Calculated properties

| crystal | space group | functional | formation energy from the elements [eV/atom] | observed |
|---|---|---|---|---|
| Hf3PSe3 | I4_132 | r2SCAN+rVV10 | -1.50 | - |
| Zn4Fe4Rh3SbO16 | C2/m | HSE06 | -1.45 | - |
| rubidium gold selenide (RbAuSe) | Cmcm | r2SCAN+rVV10 | -0.82 | - |
| low-temperature La2WO6 | - | r2SCAN | -3.27 | La2WO6 (phase not stated): formation enthalpy -2807 kJ/mol, or -3.233 eV/atom |
| Mn2Ga2Sn intermetallic | C2/m | r2SCAN | -0.02 | - |
| rubidium mercury iodide (RbHgI3) | P2_1/c | r2SCAN+rVV10 | -0.90 | - |
| dysprosium copper germanide (DyCu2Ge2) | I4/mmm | PBEsol | -0.56 | - |
| strontium niobium oxide (Sr14Nb6O29) | P1 | HSE06 | -2.97 | - |